Simulation summary

[HSE06 hybrid DFT] orthorhombic MgSiN2 (Pna21), As substituting for Si, 1 in 8: lattice constant a = 5.395 Å, lattice constant b = 6.431 Å, lattice constant c = 4.986 Å, mean distance from the doped site to its 4 nearest neighbours = 1.928 Å, change in volume per atom = 2.288 %
[r²SCAN+rVV10] trigonal ZrMoS₂Te₂ (P3m1), substitutional Nb impurity at the Mo site (NbMo), 1 in 4: lattice constant a = 3.576 Å, lattice constant c = 13.10 Å, mean distance from the doped site to its 6 nearest neighbours = 2.653 Å, change in volume per atom = 0.821 %
[DFT (PBEsol)] martensitic NbCo₂Sn: lattice constant a = 8.707 Å, lattice constant b = 5.826 Å, lattice constant c = 4.441 Å
[r2SCAN meta-GGA] tetragonal CaPt₂In₇ (I4/mmm): lattice constant a = 4.631 Å, lattice constant c = 21.60 Å